crystal	space group	system	method	remark	result
Si2Cl6 adsorbed on bare α-Al2O3(0001)	-	coverage 0.73 per nm², intact	HSE06-D3//r2SCAN+rVV10	not checked against measurements; at best metastable, as a reacted form is lower in r2SCAN+rVV10	adsorption energy (negative if bound) -1.29 eV
bare W(110) surface	-	reaction aniline → C6H6N* + H* (by C-H scission), 1.13 nm² periodic slab model	r2SCAN+rVV10	not checked against measurements	reaction energy (from the separated reactants to the adsorbed products) -3.82 eV
amorphous In-Ga-Zn oxide (In:Ga:Zn = 1:1:4)	-	Zn atom (bonded to 4 O; 3.59 Å from the defect) at interstitial H (charge -1; as H on metal; nearest metals Zn at 1.7 Å, Zn at 1.8 Å, Zn at 2.4 Å, Zn at 2.6 Å and Zn at 2.6 Å)	LAK on r2SCAN geometries	such values missed their lab check; a learned potential made the glass; usually not the lowest form at this charge	quadrupole coupling C_Q of ⁶⁷Zn 17.1 MHz
gaseous HfCl3(OSiMe3)⁻	-	doublet, anion of: trichloro(trimethylsiloxo)hafnium	ωB97X-D3(BJ)	-	shortest Hf-Cl distance (center to ligand) 2.429 Å; longest Hf-Cl distance (center to ligand) 2.447 Å; Hf-O distance 1.971 Å; smallest Cl-Hf-Cl angle 94 degrees; largest Cl-Hf-Cl angle 149 degrees; smallest Cl-Hf-O angle 93 degrees
amorphous HfO<sub>2</sub> with 6.7×10¹⁴ OH/cm²	-	reaction Ru(tmm)(CO)3 → Ru(tmm)(CO)2* + CO (Ru(tmm)(CO)3 = tricarbonyl(trimethylenemethane)ruthenium) at a full inhibitor layer of ethanol (bound by EtOH + OH* → C2H5O* + H2O; 5.9 per nm²), less one molecule per cell,, 1.19 nm² periodic slab model	rev-vdW-DF2//r2SCAN+rVV10	not checked against measurements; one patch of a glass that a learned potential made	transition-state energy (relative to the separated reactants) 1.94 eV; activation barrier (from the adsorbed state) 2.44 eV; shift of the transition-state energy by the inhibitor (inhibited less uninhibited surface, each at its best site) 1.05 eV; reaction energy (from the separated reactants to the adsorbed products) 1.82 eV; reaction energy (from the separated reactants to the separated products) 2.18 eV
carborundum (SiC)	P6<sub>3</sub>mc	Ga substituting for Si at the (0001) stacking fault, (4,1) in Zhdanov notation,, 4H polytype, Zhdanov notation read towards the Si face, charge state -1	r2SCAN (VASP)	not checked against measurements; uncertain by about 0.005 eV from the potential step across the fault	segregation energy (on the site nearest the fault plane, negative if bound, from the bulk's hexagonal site, from the side of the polar fault on which the guest's energy is lower) 0.018 eV; segregation energy (on the lowest site near the fault, negative if bound, from the bulk's hexagonal site, from the side of the polar fault on which the guest's energy is lower) -0.063 eV
SiH/TaSi<sub>2</sub>(10-12) (Si-terminated)	-	-	rev-vdW-DF2	-	net Bader charge on the adsorbate -0.21 e; work function change on adsorption (one adsorbate per 1.53 nm²) -0.05 eV; highest harmonic wavenumber of the adsorbate 2104 cm-1
amorphous Si<sub>3</sub>N<sub>4</sub> with 4.3×10¹⁴ cm⁻² NH<sub>2</sub> and 4.3×10¹⁴ cm⁻² NH	-	reaction NH2* + CF3C2H4SH → C3H4F3S* + NH3, 1.16 nm² periodic slab model	ωB97M-V//r2SCAN+rVV10	not checked against measurements; its edge-sharing tetrahedra may be unusually reactive; one patch of a glass that a learned potential made; the slab has a lower form	reaction energy (from the separated reactants to the adsorbed products) -0.90 eV; reaction energy (from the separated reactants to the separated products) -0.36 eV; desorption energy of the gaseous product 0.54 eV
pair of neutral Mg and Te atoms in vacuum	-	state: lowest found, ratio: interaction energy / unscreened nuclear repulsion energy	scalar-relativistic r2SCAN	not checked against measurements	screening function (1.2 Å apart) 0.00621; screening function (1.3 Å apart) 0.00460; screening function (1.4 Å apart) 0.00341; screening function (1.5 Å apart) 0.00248; screening function (1.6 Å apart) 0.00175; screening function (1.8 Å apart) 0.000691
O interstitial in amorphous In-Ga-O (In:Ga = 1:2)	-	site hosting a peroxide anion at net defect charge 0, cation–O distances 1.95 Å (Ga) and 2.25 Å (In) for one atom, 1.97 Å (Ga) and 2.30 Å (In) for the other, electron chemical potential at the CBM, ½O<sub>2</sub> reference state	DD-PBE0	a learned potential made the glass; not checked against measurements, and a related check on crystals missed; one site in one model	formation energy (charge 0) 0.96 eV
amorphous In-Ga-Zn oxide (In:Ga:Zn = 1:3:2)	-	O atom (bonded to 1 In, 1 Ga and 1 Zn; 3.91 Å from the defect) at interstitial H (charge -1; as a hydroxyl; nearest metals Ga at 2.5 Å, Zn at 2.5 Å, Ga at 2.6 Å, In at 3.0 Å and Zn at 3.4 Å)	r²SCAN	not checked against measurements; a learned potential made the glass; metals trap two of the electrons, and in HSE06 such forms are almost never as stable as charge +1; without the cell's charged background, about 0.2 eV higher per unit of positive charge; with the core hole its sign may differ	initial-state O 1s binding-energy shift (relative to its element's mean in the defect-free film) 0.16 eV; initial-state O 1s binding-energy shift (relative to the same atom without the defect) 0.08 eV
alpha-tin(II) oxide	P4/nmm	Mo interstitial defect	DD-RSH-CAM	-	distance from the Mo atom to its nearest neighbour, O (charge +1) 2.06 Å; distance from the Mo atom to its nearest neighbour, O (charge 0) 2.06 Å
one Au atom on a substrate-free 1H-NbS<sub>2</sub> single layer with an isolated S vacancy in the upper atomic plane of S	-	adsorbed from above, 47-atom sheet supercell	rev-vdW-DF2	-	work function (on the atom's side) 6.01 eV
elementary step Si<sub>2</sub>H<sub>6</sub>_ad → 2 SiH<sub>3</sub>_ad on Ru(0001) with an O precoverage of 5.9 × 10¹⁴ atoms/cm²	-	periodic surface cell of 1.02 square nanometres	harmonic transition-state theory on rev-vdW-DF2	this method missed its lab check on clean surfaces' barriers	log10 of the backward rate constant in s⁻¹ (300 °C, per site at unit coverages) 6.9; log10 of the reaction probability per collision from the gas (300 °C, if the layer doesn't block it) 0.0
pristine Mo(110) compared to a-SiO<sub>2</sub> with a surface OH density of 4.1 per nm²	-	initial uptake of MoCl5 after the inhibitor pentanenitrile (100 Pa; a full layer wherever it stays), at 10 Pa precursor	transition-state theory on r2SCAN+rVV10 (no better than guessing on published processes)	this method missed its lab check on sticking probabilities; first steps on ideal surfaces, not a film's selectivity; one patch of a glass that a learned potential made; the slab has a lower form; this approach missed its lab check on selectivity; uptake on Mo(110) may be too high; uptake on SiO2 may be too low	log10 of the uptake rate on Mo(110) over that on SiO2 (250 °C) 1.0; log10 of the uptake rate on Mo(110) over that on SiO2 (400 °C) 1.6
clean (110) surface of RuAl	-	I atom (bonded to 2 Ru of the surface; one of 3 alike) of reacted SiI4 (split into ISi (on Ru) and 3 × I (on Ru)), θ = 1.00 nm⁻²	RPBE ΔSCF on r2SCAN+rVV10 geometries	not checked against measurements; other products may be lower	core-level I 3d5/2 binding-energy shift (relative to I bonded to Si in gaseous SiI4, after adding the adsorbate-free surface's work function) -2.18 eV
NiAl	Pm-3m	N migration by the interstitial mechanism, under 1 bar each of NH3 and H2, as if the solution stayed dilute and no compound formed	RPBE + harmonic transition-state theory on rescaled r2SCAN geometries and vibrations	not checked against measurements	log10 of the permeability in atoms/(m s) (100 °C) -12.7; log10 of the permeability in atoms/(m s) (400 °C) 3.6; log10 of the permeability in atoms/(m s) (800 °C) 11.3
wurtzite CoO(0001) with 5.7 bridging OH per nm² (a model of cobalt's native oxide)	-	reaction [C6H6N]* + Hf(NMe2)4 → NMe2* + [C6H6N]Hf(NMe2)3 (Hf(NMe2)4 = tetrakis(dimethylamido)hafnium) at a full inhibitor layer of aniline (bound by aniline + OH* → C6H6N* + H2O; 3.6 per nm²), less one molecule per cell,, 1.40 nm² cell, gas at 10 Pa	transition-state theory on HSE06-D3(BJ)//r2SCAN+rVV10	not checked against measurements; a higher saddle may lie on the way; from a constrained structure, not a true saddle; the products lie above the transition state; the top may be a constrained point on the way into the layer; with estimated vibrations	Arrhenius activation energy of the reaction from the adsorbed state (250 °C) 0.62 eV; log10 of the rate constant of the reaction from the adsorbed state in s⁻¹ (250 °C) 6.1; log10 of the reaction probability per collision (250 °C) -3.8
single Mo impurity in OSG (SiCOH) with a CH3/Si ratio of 1	-	defect charge 0, energetically preferred site of each cell, arithmetic mean over cells	r²SCAN	the glass is a bond-switching model	Bader charge of Mo 1.02 e; net spin moment 4 μB
(212) boundary between twin-related β-Sn grains	-	-	PBEsol	not checked against measurements; may depend on the cell's size; the boundary is a wide layer	work of separation 0.95 J/m²
monoclinic (P21/c) Hf0.5Zr0.5O2 with Sm on 12.5% of the cation sites and compensating vacancies on 3.12% of the O sites	-	stress-free, one quasi-random Hf14Zr14Sm4O62 cell	HSE06 on r2SCAN+rVV10 geometries	not checked against measurements; the polar phase is strongly distorted; 4f levels left out	highest filled level relative to the polar Pca21 phase's (aligned at the anions) -0.11 eV; lowest empty level relative to the polar Pca21 phase's (aligned at the anions) -0.20 eV
the gas-phase reaction Rh(iPr-amd)(CO)2 → Rh(CO)2 + iPr-amd	-	iPr-amd: N,N'-diisopropylacetamidinato	ωB97M(2)//PBE0-D3(BJ)	not checked against measurements; far from the other functionals	bond dissociation enthalpy at 298 K 420.8 kJ/mol
elemental silicon-I	-	N–Se defect pair (N<sub>Si</sub>–Se<sub>Si</sub>), charge +1, atom: Si with 1 N at 1.83 Å and 3 Si at 2.35 to 2.43 Å, 1.8 Å from the defect	PBEsol ΔSCF on r2SCAN geometries	such values missed their lab check; one k-point can split like atoms by about 0.3 eV; the frozen core may make Si's shifts 10 to 20% too large	core-level Si 2p binding-energy shift (relative to the perfect crystal) 1.07 eV
Zn-Si co-doped wurtzite AlN with 8.33% Zn and 8.33% Si on the cation sites	-	(0001) film, +2% biaxial strain, one Al<sub>40</sub>Zn<sub>4</sub>Si<sub>4</sub>N<sub>48</sub> SQS	LDA	the same calculation in r2SCAN+rVV10 missed its lab check	electromechanical coupling kt² 12.0 %